DFT results

| Formula | Symmetry | Case | Functional | Result |
|---|---|---|---|---|
| yttrium indium oxide | P63cm | - | a photodiode's simulation (drift-diffusion, with HSE06's gap and AMSET on r2SCAN's bands) | photodiode 3 dB bandwidth 16.46 GHz; efficiency-bandwidth product 16.46 GHz; saturation photocurrent density 1954.8 A/cm²; QE (λ = 213 nm) 100 % |
| In4Mg7La3 | C2/m | (201) surface | r2SCAN+rVV10 | surface energy γ 1.03 J m⁻² |
| Ti4GaAlN2 | P-6m2 | - | DFT-r2SCAN | theoretical bandgap 0.00 eV |
| AuAgK2 | Cmcm | (110) surface | DFT-r2SCAN | work function 1.79 eV |
| MgTeO4 | P21/c | - | DFT-r2SCAN | average sound velocity vm 4.61 km/s; maximum speed of sound in any direction 8.33 km/s; min. single-crystal sound speed (all directions) 2.91 km/s; Zac (polycrystalline) 38.5 MRayl; amorphous limit of the lattice thermal conductivity at 300 K from the Cahill model 1.37 W/m·K |
| chalcopyrite BeGeAs2 | - | - | r2SCAN+rVV10 | volume 19.6 Å³/atom |
| Dion–Jacobson perovskite Nb3Sr2RbO10 | - | - | DFT-r2SCAN | magnetic moment 0.00 μB per atom |
| Ga2Y4O9 | P21/c | - | DFT-HSE06 | theoretical bandgap 5.35 eV |